When the reaction H2O(g) → O(surface) + H2(g) on initially bare Cu(111), after adsorbing 13.7 O per nm² (0.66 nm² cell) is calculated with r2SCAN+rVV10 (remark: this method missed its lab check; a rebuilt layer, which a real surface needn't reach), the mean reaction energy (from zero up to this coverage) is 0.87 eV.

When the reaction 1/2 N2(g) → N(surface) on N-adsorbed Ni(100) (θ = 4.2 N/nm², initially adsorbate-free surface) (0.96 nm² surface cell) is calculated with rev-vdW-DF2//r2SCAN+rVV10 (remark: r2SCAN+rVV10 missed its lab check; its electronic state is in doubt), the mean reaction energy (from zero up to this coverage) is -1.11 eV and the mean reaction energy (from 1.0 per nm² up to this coverage) is -1.12 eV.

We ran HSE06//r2SCAN+rVV10 on the reaction Cl(surface) + HF(g) → F(surface) + HCl(g) on Si(111) with one Cl on every top Si atom after Cl→F exchange of 5.2 per nm² (1.15 nm² surface cell) (remark: r2SCAN+rVV10 missed its lab check on metals) and found that its mean reaction energy (from zero up to this coverage) is -0.22 eV and its mean reaction energy (from 2.6 per nm² up to this coverage) is -0.20 eV.

We ran RPBE//r2SCAN+rVV10 on the reaction 1/2 O2(g) → O(surface) on Ge(100)-p(2×2) + 9.4 O/nm², adsorbed on the bare buckled-dimer surface (1.28 nm² surface cell) (remark: r2SCAN+rVV10 missed its lab check on metals; a rebuilt layer, which a real surface needn't reach) and found that its mean reaction energy (from zero up to this coverage) is -2.37 eV and its mean reaction energy (from 6.2 per nm² up to this coverage) is -2.37 eV.